{"compound": "rhombohedral Ti3Mn3S8", "space_group": "R-3m", "method": "r2SCAN", "mean Bader basin volume (Mn) [Å³]": 12.8, "mean Bader basin volume (Ti) [Å³]": 9.4, "mean Bader basin volume (S) [Å³]": 25.4}
{"compound": "orthorhombic dysprosium ferrite", "space_group": "Pnma", "method": "r²SCAN+U", "mean Bader basin volume (Dy) [Å³]": 12.9, "mean Bader basin volume (Fe) [Å³]": 7.3, "mean Bader basin volume (O) [Å³]": 12.0}